Simulation summary

Within HSE06, Ca2HgSe3 in P-3m1 is found to have a theoretical energy band gap of 2.01 eV.
In experiments on SnSe (B29, Pnma), the band gap is 0.88 eV. SnSe (stannous selenide) in R3̄m, No. 166 was studied in HSE06, where its theoretical energy band gap equals 0.62 eV.
Within HSE06, CrS (chromous sulfide) in Cccm, No. 66 is found to have a theoretical energy band gap of 2.43 eV.
When LiSrAlF6 (P-31c) is measured, the optical gap is 10.4 eV (optical absorption edge). Within DD-r²SCANH with spin-orbit coupling, LiSrAlF6 in P-31c is found to have a theoretical energy band gap of 13.78 eV.
Li₇Nb₈O₂₄ in P1, No. 1 was studied in HSE06, where its theoretical energy band gap equals 2.34 eV.
Within r²SCAN, GeSi₆Se₁₂S₂ in I4̄, No. 82 is found to have a theoretical energy band gap of 2.40 eV.
In₂S₁₅ in R3, No. 146 was studied in HSE06, where its theoretical energy band gap equals 2.66 eV.
RuTeS in P2₁3, No. 198 was studied in HSE06, where its theoretical energy band gap equals 1.36 eV.
Within HSE06, rock salt lanthanum mononitride in Fm3̄m, No. 225 is found to have a theoretical energy band gap of 0.79 eV.
CdZn2As2 in I41/acd was studied in HSE06, where its theoretical energy band gap equals 0.79 eV.
Ra₂LuTaO₆ in Fm3̄m, No. 225 was studied in PBE0, where its theoretical energy band gap equals 5.91 eV.
Within r²SCAN, Nb₄WSi₃ in I4/mcm, No. 140 is found to have a theoretical energy band gap of 0.00 eV.
BeGaAsTe in Pmn21 was studied in DD-RSH-CAM with spin-orbit coupling, where its theoretical energy band gap equals 1.70 eV.
LiAl₂PN₄ in Pmn2₁, No. 31 was studied in HSE06, where its theoretical energy band gap equals 5.83 eV.
Sc₃PS₃ in Pm3̄m, No. 221 was studied in HSE06, where its theoretical energy band gap equals 0.48 eV.
Within DD-r²SCANH with spin-orbit coupling, NaMg₂AlSe₄ in Pmn2₁, No. 31 is found to have a theoretical energy band gap of 4.59 eV.